formula  system  method  remark  r(Ge_attacked–Se_leaving) [Å]  Ge–F_mol distance at the attacked Ge [Å]  separation between the incoming molecule's F and the transferred H [Å]  distance between the leaving Se and the transferred H [Å]
a-GeSe₂  reaction Ge-Se + HF → Ge-F + H-Se of one molecule with one Ge-Se bond, product state for one 2.56 Å Ge–Se bond chosen for a low-energy transition state, attacked Ge bonded to 2 Se, leaving Se bonded to 2 Ge with a bond angle of 111°  r2SCAN+rVV10  a learned potential made the glass  4.39  1.82  1.92  1.49